Simulation summary

TS2 for cleavage of the Zn–Te bond of the ZnTe model cluster Zn(OH)(H2O)2-TeH by HCl in water, 3 further explicit waters, etchant at 1 mol/L, its parts already together, a path on which the metal first binds the new group; at this point: Zn-Te breaks by B3LYP-D4/C-PCM → interatomic distance r(Zn-Te) for the bond to the departing group 3.620 angstrom, imag. freq. (abs. value) 51 cm^-1